First-principles data

| crystal | theory | remark | E_a relative to separately adsorbed reactants [eV] |
|---|---|---|---|
| reaction Ru(EtCp)2* + O* → Ru(EtCp)* + cyclo[C(CH2CH3)(O)CHCHCHCH]* on Ru(10-15) | RPBE//rev-vdW-DF2 | a much lower path may exist; only an estimate, as no saddle converged | 1.27 |
| MoCl₄* + Zn* → MoCl₃* + ZnCl* on Mo(110) | r2SCAN+rVV10//rev-vdW-DF2 | the same calculation in rev-vdW-DF2 missed its lab check; only an estimate, as no saddle converged; the top lies below the separated reactants or products | 0.85 |
| elementary step SiCl(ads) + H(ads) → HCl(ads) + Si(ads) on Rh(111) | rev-vdW-DF2 | this method missed its lab check; only an estimate, as no saddle converged | 1.63 |
| elementary step cyclo[C(CHCH₃)CHCHCHCH]* + O* -> cyclo[C(CHCH₂)CHCHCHCH]* + OH* on the Ir(111) surface | rev-vdW-DF2 | this method missed its lab check; a lower path, on which other bonds change too, may exist | 1.58 |